DFT results

compound  case  theory  remark  result
the reaction RhH(CO)4* → RhH(CO)3* + CO* on Rh(111) precovered with 7.9 O per nm²  1.01 nm² cell  harmonic transition-state theory on optB88-vdW//rev-vdW-DF2  the same calculation in rev-vdW-DF2 missed its lab check on clean surfaces' barriers; a ligand is bound by another atom than usual; the layer rearranges into a higher form than its reference, and a lower one may exist; an adsorbed state may be short-lived; it may split as it lands; the search may have missed a lower arrangement of the layer; no saddle, and the path may rise further; may be too fast, as any rise to the separated fragments isn't counted  log10 of the forward rate constant in s⁻¹ (200 °C) 12.3; log10 of the forward rate constant in s⁻¹ (300 °C) 12.5; log10 of the forward rate constant in s⁻¹ (400 °C) 12.7
surface reaction HI_ad → H_ad + I_ad on Ru(0001) in the presence of 11.8 preadsorbed O per nm²  simulation cell of 1.02 nm² in the surface plane  harmonic transition-state theory on RPBE//rev-vdW-DF2  the saddle is mainly another motion than the bond's breaking; the reactant is unbound in this method, so this means little  log10 of the forward rate constant in s⁻¹ (200 °C) 11.1; log10 of the forward rate constant in s⁻¹ (300 °C) 11.5; log10 of the forward rate constant in s⁻¹ (400 °C) 11.7
dissociation of adsorbed NH3 into adsorbed NH2 and H on Ir(211) with 1.6 preadsorbed Cp ligands per nm²  simulation cell of 1.82 nm² in the surface plane  harmonic transition-state theory on RPBE//rev-vdW-DF2  -  log10 of the forward rate constant in s⁻¹ (200 °C) 4.0; log10 of the forward rate constant in s⁻¹ (300 °C) 5.5; log10 of the forward rate constant in s⁻¹ (400 °C) 6.6; log10 of the backward rate constant in s⁻¹ (300 °C, per site at unit coverages) 0.0
the reaction Mo(acac)3* → Mo(acac)2* + acac* on Mo(110) precovered with 9.1 H per nm²  1.75 nm² cell, acac: acetylacetonate  harmonic transition-state theory on RPBE//rev-vdW-DF2  may be too fast, as any rise to the separated fragments isn't counted  log10 of the forward rate constant in s⁻¹ (200 °C) 10.7; log10 of the forward rate constant in s⁻¹ (300 °C) 11.1; log10 of the forward rate constant in s⁻¹ (400 °C) 11.4; log10 of the reaction probability per collision from the gas (300 °C, if the layer doesn't block it) -7.2